DFT results

| Compound | Symmetry | Case | Functional | Result |
|---|---|---|---|---|
| TaRuP | F-43m | - | DFT-PBEsol | second-order elastic constant C44 90.57 GPa; Poisson's ratio (Voigt–Reuss–Hill average) 0.355; isotropic aggregate VP 5.466 km/s; polycrystalline transverse sound velocity 2.588 km/s; elastic-constant Debye temperature TD 342.6 K |
| Ba₂ZnIn | P4/mmm, No. 123 | - | DFT (r2SCAN) | cell volume per atom 36.8 Å3/atom |
| IrGe₂ | I4/mcm, No. 140 | - | WC | calculated band gap Eg 0.00 eV |
| Nb4B2SnTe | P-6m2 | -1.2% uniaxial strain along [11-20] | hybrid DFT (HSE06) | cell volume per atom 16.3 Å3/atom |